Computed values

formula  space group  case  method  remark  result
cubic diamond (carbon)  -  point defect Mo_C, q = +1, S = 1/2, n_def = 1 × 10²⁰ cm⁻³, no scattering by free electrons or holes  HSE06 (partly with r²SCAN force constants) + T-matrix and Boltzmann transport  the same calculation in r2SCAN missed its lab check on dopants that give free carriers; leaves out scattering by the defect's spin or reorientation; rough, as its electronic state depends on the k-points  mean phonon-defect scattering rate τ⁻¹ at a frequency of 4 THz 95 ns⁻¹; mean phonon-defect scattering rate τ⁻¹ at a frequency of 6 THz 410 ns⁻¹; mean phonon-defect scattering rate τ⁻¹ at a frequency of 8 THz 53 ns⁻¹; mean phonon-defect scattering rate τ⁻¹ at a frequency of 12 THz 130 ns⁻¹; mean phonon-defect scattering rate τ⁻¹ at a frequency of 16 THz 210 ns⁻¹; mean phonon-defect scattering rate τ⁻¹ at a frequency of 24 THz 140 ns⁻¹
amorphous HfO2 with 6.7 OH per 100 Å² of surface  -  dichlorobis(cyclopentadienyl)hafnium adsorbed on a full inhibitor layer of acetic acid (bound by AcOH + OH* → C2H3O2* + H2O; 6.7 per nm²), less one molecule per cell,, cell footprint 1.19 nm²  transition-state theory on rev-vdW-DF2//r²SCAN+rVV10  not checked against measurements; a better pose may have been missed; one patch of a glass that a learned potential made; with estimated vibrations  Arrhenius E_des for intact molecular desorption at 250 °C 0.57 eV; decadic logarithm of the molecular desorption rate constant in s⁻¹ at 150 °C 10.9; decadic logarithm of the molecular desorption rate constant in s⁻¹ at 250 °C 12.2; decadic logarithm of the molecular desorption rate constant in s⁻¹ at 350 °C 13.1
bulk GaAs (F-43m) in which 3.12% of the arsenic sites are occupied by oxygen (impurity density 6.9×10²⁰ cm⁻³)  -  neutral dopants in a periodic supercell, undoped r2SCAN lattice parameters, without SOC  TASK on r²SCAN geometries  not checked against measurements; its carriers are neither clearly free nor bound  host-core-aligned shift of the valence band maximum (VBM) with doping -0.079 eV; spectral weight retained by the valence band edge 92 %; O contribution to the valence band maximum 1.1 %
single Pd atom on free-standing graphene with a V_C monovacancy, 6% biaxial tensile strain  -  -  r²SCAN+rVV10  this method missed its lab check  binding energy at the global-minimum site with respect to the free atom, positive if bound 6.60 eV; saddle-point energy for permeation relative to the free atom -5.42 eV; ΔE at the most stable site vs. bulk Pd -2.16 eV; ETS for penetration vs. bulk Pd -0.99 eV; energy relative to an adatom on the pristine sheet at its deepest site -4.65 eV; relative energy of the pass-through transition state (zero: adatom on pristine sheet) -3.48 eV
tantalum disilicide (TaSi2)  #180  diffusion of interstitial Ge  DFT (r2SCAN)  -  m_Ge, lowest-energy state 0.0 Bohr magnetons; relaxation volume in the lowest-energy state 20.2 Å^3; minimum Ge-Si distance in the ground state 2.47 angstrom; minimum Ge-Ta distance in the ground state 2.60 angstrom
amorphous In-Zn-O with In:Zn = 5:1  -  O atom (bonded to 4 In at 2.09 to 2.19 Å), quenched sample no. 2, free of defects  LAK on r²SCAN geometries  such values missed their lab check; a learned potential made the glass  ¹⁷O C_Q 1.56 MHz
the gas-phase ion-pair formation e⁻ + AuMe(N2) → Au(N2)⁻ + CH3⁺ + e⁻  -  -  CCSD(T)//ωB97X-D3(BJ)  not checked against measurements  thermochemical reaction threshold ΔE(0 K) 10.70 eV
a-InGaZnO4 (cooling rate 270 K/ps)  -  O atom (bonded to 1 In, 1 Ga and 2 Zn; 3.61 Å from the defect) at an O vacancy holding two H (charge +2; as one H on metal and a hydroxyl; the missing O was bonded to 1 In, 1 Ga and 2 Zn; nearest metals Ga at 1.8 Å, In at 2.1 Å, Zn at 2.4 Å, Zn at 2.5 Å and In at 3.5 Å)  DFT (r2SCAN)  such values missed their lab check; a learned potential made the glass  ¹⁷O C_Q 2.60 MHz; quadrupole asymmetry parameter η 0.25
the gas-phase abstraction WO2Cl2 + SiH3 → WO2Cl + SiH3Cl  -  -  ωB97M-V//ωB97X-D3(BJ)  -  κ_Eck at 100 °C for the highest-lying TS 1; κ_Eck at 200 °C for the highest-lying TS 1; κ_Eck at 300 °C for the highest-lying TS 1; κ_Eck at 400 °C for the highest-lying TS 1
amorphous InGaZnO_x (In/Ga/Zn molar ratio 1/1/2)  -  Zn atom (bonded to 4 O; 3.83 Å from the defect) at an O vacancy holding two H (charge 0; as two H on metals; the missing O was bonded to 1 In, 1 Ga and 2 Zn; nearest metals In at 1.9 Å, Zn at 2.4 Å, Zn at 2.4 Å, Ga at 2.7 Å and Zn at 3.4 Å)  DFT (r2SCAN)  not checked against measurements; a learned potential made the glass; includes a lasting rearrangement of the glass; with the core hole its sign may differ  ΔEB(Zn 1s, initial state) with respect to the pristine-film Zn average -0.16 eV; initial-state contribution to the Zn 1s binding energy shift, referenced to the same atom with no defect present 0.17 eV
an isolated pair of neutral H and Se atoms  -  lowest electronic state found, relative to the separate atoms  scalar-relativistic PBE0  not checked against measurements  V(r = 1.2 Å) -2.094 eV
reaction between adsorbed cyclo[C(C(CH)(CH2))CH(O)CHC(C)CHCH] and adsorbed O that yields adsorbed cyclo[C(C(C)(CH2))CH(O)CHC(C)CHCH] and OH on Ru(0001)  -  -  harmonic transition-state theory on optB88-vdW//rev-vdW-DF2  the same calculation in rev-vdW-DF2 missed its lab check on barriers  log10 of the site-normalized forward rate constant in s⁻¹ at unit coverages, 200 °C -2.7; log10 of the site-normalized forward rate constant in s⁻¹ at unit coverages, 300 °C 0.0; log10 of the site-normalized forward rate constant in s⁻¹ at unit coverages, 400 °C 2.0; lg(k_rev/s⁻¹) at 300 °C, site-normalised, unit coverages 4.2